DFT results

When interstitial H near the Si(110)/SiO2 interface (7.5 Å into the Si from interface 2, bonded to 2 Si at charge +1, bonded to 1 Si at charge -1) is calculated with hybrid DFT (HSE06) (remark: one site in one model), the M_tot (spin) for charge state +1 is 0.00 Bohr magnetons, the shortest bond length of the H atom, to Si, charge state +1 is 1.591 angstrom and the intrinsic atomic orbital (IAO) partial charge of H in charge state +1 is -0.12 e. We ran hybrid DFT (HSE06) on near-interface Sn_Zn plus H in an a-Al2O3/a-InGaZn4O7 stack (2.3 Å into the amorphous InGaZn4O7 from interface 1) (remark: one site in one model) and found that its M_tot (spin) for charge state +1 is 0.00 Bohr magnetons. We ran hybrid DFT (HSE06) on an O vacancy near where Al2O3 meets the (0001) face of 4H-SiC (5.4 Å into the amorphous Al2O3 from interface 1, the Si face, (0001), of 4H-SiC against Al2O3, at a site bonded to 3 Al) (remark: one site in one model) and found that its M_tot (spin) for charge state +1 is 1 Bohr magnetons, its d_min(Al–Al) across the vacancy, q = +1 is 2.94 angstrom and its maximum on-site spin moment from Hirshfeld partitioning, on Al, charge state +1 is 0.31 Bohr magnetons. When a Mo vacancy near the interface of h-BN on monolayer MoS2 (3.1 Å into the monolayer MoS2 from interface 2, at a site bonded to 6 S) is calculated with HSE06+D3(BJ) (remark: one site in one model; the carrier is trapped on other atoms nearby; a broken-symmetry spin state), the M_tot (spin) for charge state -1 is 1 Bohr magnetons, the d_min(S–S) across the vacancy, q = -1 is 2.03 angstrom and the maximum on-site spin moment from Hirshfeld partitioning, on Mo, charge state -1 is 0.56 Bohr magnetons.